Computed values

Crystal & Space group & System & Method & Formation energy [eV per atom] & measured \\
\hline
Tm3Cu4Si4 & Immm & - & r²SCAN & -0.69 & - \\
tetragonal YBiO$_{2}$Cl$_{2}$ & P4mm & - & r²SCAN & -2.42 & - \\
trigonal Y$_{5}$Cl & P$\bar{3}$m1 & - & r²SCAN & -0.53 & - \\
hexagonal Nd$_{2}$ZrC$_{2}$Se & P6$_{3}$/mmc & - & r²SCAN & -0.97 & - \\
orthorhombic BaAcAl$_{6}$ & Pmm2 & - & r²SCAN & -0.34 & - \\
hexagonal LaPdGe & P6$_{3}$/mmc & - & r²SCAN & -0.99 & - \\
orthorhombic Ce$_{3}$B$_{2}$C$_{3}$ & Cmmm & - & r2SCAN+rVV10 & -0.41 & - \\
monoclinic NiAsP & P2$_{1}$/c & - & r²SCAN & -0.34 & - \\
tetragonal CaLaH$_{5}$ & P4/mmm & - & r²SCAN & -0.68 & - \\
triclinic MgPdCl$_{4}$ & P$\bar{1}$ & - & r²SCAN & -1.30 & - \\
rhombohedral Th$_{3}$O$_{2}$N$_{2}$Se & R$\bar{3}$m & - & r2SCAN+rVV10 & -2.97 & - \\
wurtzite CdSe & P63mc & - & r²SCAN & -0.77 & formation enthalpy -145.62 kJ/mol \\
orthorhombic LaLuO$_{2}$Br$_{2}$ & Pmma & - & r²SCAN & -3.19 & - \\
rhombohedral CsLiLu$_{2}$O$_{4}$ & R3m & - & r²SCAN & -2.97 & - \\
cubic Rh$_{3}$In$_{7}$ & Im$\bar{3}$m & - & r²SCAN & -0.37 & - \\
hexagonal GdBC & P$\bar{6}$m2 & - & PBE & -0.27 & - \\
tetragonal ditellurium bromide & P4/nmm & - & r2SCAN+rVV10 & -0.11 & Te2Br (phase not stated): formation enthalpy -48.22 kJ/mol (298.15 K, e.m.f.) \\
monoclinic Cu$_{2}$SnO$_{3}$ & C2/m & - & r²SCAN & -1.07 & - \\
tetragonal SrLaCuO$_{4}$ & I4mm & ISPIN = 1 & r²SCAN & -2.47 & - \\
tetragonal Li$_{2}$Ce$_{4}$N$_{4}$S$_{3}$ & I4/mmm & - & r2SCAN+rVV10 & -1.83 & - \\
tetragonal MgPdZn$_{2}$ & I4/mmm & - & r²SCAN & -0.44 & - \\
CaIn2O4 & Fd-3m & - & r²SCAN & -2.25 & - \\
scheelite-type hafnium silicate & - & - & r²SCAN & -3.38 & HfSiO4 (hafnon (zircon structure), I41/amd): formation enthalpy -2050.6 kJ/mol (298 K, drop solution calorimetry) \\
trigonal CsYZn$_{2}$Se$_{4}$ & P$\bar{3}$m1 & ISPIN = 1 & r2SCAN+rVV10 & -1.37 & - \\